Calculated properties

Formula	System	Theory	Remark	Result
a free-standing (110) film of 4 cation layers cut from non-polar orthorhombic (Pbcn) HfO2	indexed on a 4.9 × 5.7 × 5.2 Å cell, with 3 H2O taken up on each face per 39 Å² cell	PBEsol on r2SCAN+rVV10 geometries	the same calculation in r2SCAN+rVV10 missed its lab check	surface energy γ (mean of both faces, relative to the crystal and free H2O at 0 K) -0.35 J m-2; binding energy per adsorbed H2O relative to the pristine film (negative for favorable binding) -1.486 eV
freestanding (001)-oriented Hf0.5Zr0.5O2 thin film 6 cation layers thick, cut from the ferroelectric orthorhombic Pca2_1 phase	c as the polar axis, Hf layers alternating with Zr layers, 26 Å² surface cell with 2 H2O added to each side and 1 H⁺ removed from the positive side and placed on the negative side	HSE06 on r2SCAN+rVV10 geometries	not checked against measurements	surface energy γ (mean of both faces, relative to the crystal and free H2O at 0 K) -0.11 J m-2; total energy referenced to the bulk monoclinic (P21/c) crystal and isolated H2O molecules at T = 0 K 37.8 meV per cation; parent-crystal ΔE vs. bulk monoclinic (P21/c) 67.1 meV per cation
m-ZrO2 (-111) slab in vacuum (P21/c, 5 cation layers)	NH substituted for O on both faces, 2 per face per 44 Å² cell	r2SCAN on r2SCAN+rVV10 geometries	not checked against measurements	surface energy γ (mean of both faces, relative to the crystal and free NH3 and H2O at 0 K) 1.88 J m-2; E_rel w.r.t. bulk monoclinic P21/c, NH3(g) and H2O(g) at 0 K 521.7 meV per cation; reaction energy relative to the bare film per O replaced by NH, with NH3 consumed and H2O released (negative if favorable) 1.030 eV